- Zr3Ga5 (Cmcm), Al substituting for Ga (site 1 of 3), 1 in 20: HSE06 hybrid DFT substitution energy 0.16 eV
- Li2ZnGeO4 (Pmn21), (010) surface, 11.0 Å film: vdW-DF2 (remark: doubtful: it includes the strain energy of another functional's geometry) specific surface energy 0.62 J/m^2